Computed values

| Formula | Space group | System | Theory | Remark | Hole effective mass m<sub>h</sub>* harmonically averaged over directions [mₑ] |
|---|---|---|---|---|---|
| calcium magnesium cadmium chloride CaMgCd<sub>2</sub>Cl<sub>8</sub> | P2/m | +3.38% shear strain between [010] and [100] | PBEsol+D3(BJ) | doubtful | 1.561 |
| potassium scandium tin oxide KScSn<sub>2</sub>O<sub>6</sub> | Pmm2 | -1.5% biaxial strain in the (010) plane | PBE | doubtful | 2.946 |